Simulation summary

[GFN1-xTB (tight binding)] GeSi2 in P3m1, +2.4% uniaxial strain along [0001], other dimensions held: calculated smallest direct gap = 1.040 eV
[DFT-r2SCAN] Ti4AuGaC2 in #187: ΔEf = -0.83 eV per atom
[HISS] AlB2 in P6/mmm, +1% uniaxial strain along [0001], other dimensions held: calculated band gap = 0.00 eV
[DFT (LDA)] Au2MgSiTe4 in #82: ΔEf = -0.19 eV per atom
[TM] NaIn2GaI4 in #10, +1.5% uniaxial strain along [001] (remark: doubtful: the differences between the cells may be largely numerical noise or rounding): mean atomic volume = 36.7 A^3/atom
[DFT-r2SCAN] ReInAl2 in #139: calculated band gap = 0.00 eV
[DFT-HSE06] AgInS2 in #160: calculated band gap = 0.00 eV; vs measured: AgInS2 (chalcopyrite, I-42d): band gap 1.9 eV (298 K, low-temperature form)
[DFT-r2SCAN] SnHgS2 in #156, +0.5% uniaxial strain along [11-20] (remark: doubtful: it relaxed to a cell whose proportions differ from the given one's by over 8%; without LO-TO splitting): highest-frequency Γ mode without LO–TO splitting = 348 cm^-1